DFT results

Formula  Symmetry  Case  Functional  Result
AlCa2FO9Si2Ti  P1, #1  -  r²SCAN  Fröhlich polaron constant α of conduction electrons 8.65; mean energy of the longitudinal polar phonons 71 meV
anti-PbCl2-type cesium selenide  -  at 300 K  r2SCAN+rVV10  lattice contribution to the thermal conductivity parallel to a 0.38 W m⁻¹ K⁻¹; κph ∥ b 0.41 W m⁻¹ K⁻¹; lattice thermal conductivity κl in the c direction 0.46 W m⁻¹ K⁻¹
Nd3CuSiS7  P63  at 600 K  r²SCAN  cubic force at classical thermal amplitudes (% of harmonic) 24; % of heat-carrying phonon scattering from 4ph processes 9; percentage contribution of tunneling to thermal conductivity 16
BCuSSe  I2_12_12_1, #24  holes  r2SCAN+SOC  largest ratio of power factor to scattering time at 300 K 25 ×10¹⁰ W/(m K² s); largest ratio of power factor to scattering time at 600 K 51 ×10¹⁰ W/(m K² s); largest ratio of power factor to scattering time at 900 K 62 ×10¹⁰ W/(m K² s)
AlCuGeSe4  I-4, #82  -  HSE06+SOC  intrinsic Seebeck coefficient at 900 K -388 uV/K
yttrium pentaphosphate  C2/c, #15  -  r²SCAN  mean force-constant self-term for Y 222 N/m; mean force-constant self-term for P 1042 N/m; mean force-constant self-term for O 409 N/m
orthorhombic lutetium molybdate  -  -  r²SCAN  high-frequency dielectric constant 2.91; ε_ion 4.13; RI 1.71; linear birefringence 0.025; sub-bandgap reflectance 0.068; optical polarizability 31.5 Å³ per formula unit
calcium metatantalate  Pm-3, #200  holes  HSE06+SOC  Seebeck coefficient at 300 K and a carrier concentration of 1e+18 cm⁻³ 750 uV/K; Seebeck coefficient at 300 K and a carrier concentration of 1e+19 cm⁻³ 552 uV/K; Seebeck coefficient at 300 K and a carrier concentration of 1e+20 cm⁻³ 355 uV/K; Seebeck coefficient at 300 K and a carrier concentration of 1e+21 cm⁻³ 167 uV/K